Simulation summary

1. ZrS2, sheet, -0.75% biaxial strain in its plane: SevenNet-l3i5 (machine-learned potential) lowest zone-center optical phonon frequency (negative if imaginary) 162.3 1/cm
2. cubic perovskite CaSnO3: PBE lowest zone-center optical phonon frequency (negative if imaginary) -138.4 1/cm, relative permittivity ε_r (electronic contribution, averaged over directions) 4.250